Calculated properties

- Pd$_{2}$Cu$_{5}$Si (Pbam, #55): r²SCAN mean Bader atomic volume of palladium 15.7 Å³, mean Bader atomic volume of copper 11.4 Å³, mean Bader atomic volume of silicon 11.4 Å³